formula, symmetry, theory, remark, elastic Debye temperature [K]
K2 O2 Pt1, Cmc2₁, DFT (PBEsol), -, 232.8
Cu1 V5, Cmmm, DFT (PBEsol), -, 410.6
Al2 B1 N2 P1, Imm2, PET-OMat-S (machine-learned potential), -, 838.5
Al1 Nb1 Pt2, P4/mmm, hybrid DFT (HSE06), -, 339.9
Ba1 Mg2 Pt1, R3m, DFT (PBEsol), -, 158.9
Sc2 Se1 Te1, R3̄m, hybrid DFT (HSE06), -, 288.5
La1 P1 Pd1, P6̄m2, DFT (PBEsol), -, 313.3
Sn1 Zn1 Zr2, I4/mmm, DFT (PBEsol), -, 316.8
B1 Ga1 P2, Pmc2₁, PET-OMAD-S (machine-learned potential), -, 587.0
K4 O5 Pd2 S1, Cm, SevenNet-l3i5 (machine-learned potential), -, 279.8
Cu2 Mg1 S2 Si1 Te2, Fmm2, MACE-MPA-0 (machine-learned potential), -, 239.0
Au1 C1 Mo2, R3̄m, DFT (PBEsol), -, 395.2
Br4 In1 K2 Tl1, P2/m, DFT (PBEsol), -, 134.1
N4 Nb1 Ta1 Zr2, Pmm2, DFT (PBEsol), -, 618.3
Au1 Co1 In1, Imma, hybrid DFT (HSE06), -, 281.5
IrCd2, Fm-3m, DFT (PBEsol), -, 182.2
C4 Si3 Ti1, P4̄m2, GFN1-xTB (tight binding), -, 753.9
As2 Ga2 In1 Sb1, Cm, PET-OMAD-S (machine-learned potential), -, 252.9
Ge1 Pb4 Sn3, P2, hybrid DFT (HSE06), -, 160.1
Pb8SSe3Te4, R-3m, DFT (PBEsol), -, 196.3
Co1 Pt1, Pmma, EAM (force field), not the ground state, 255.2
Ba1 F6 Ge1, R3̄, optPBE-vdW, -, 195.5
Ba3Mg3Sb2AsH3, R3, HISS, -, 274.2
CoPtAl2, Pmc21, DFT (PBEsol), -, 340.4
Ni1 Rh2 Ta1, P4/mmm, DFT (PBEsol), -, 440.2
Ag2 Cu1 Zn1, P4mm, hybrid DFT (HSE06), -, 230.3
H6 K2 Sn1, P3̄m1, DFT (PBEsol), -, 308.1
As2 Ba1 Hf1, R3̄m, rev-vdW-DF2, -, 262.1
As1 Ga1 O4, Cmmm, DFT (PBEsol), -, 672.7
Cs2 Te5, C2/m, DFT (PBEsol), -, 124.4
Al1 In1 S5 Te1, P1, DFT (PBEsol), -, 215.7
La2Ni2Ga, Immm, DFT (PBEsol), -, 228.4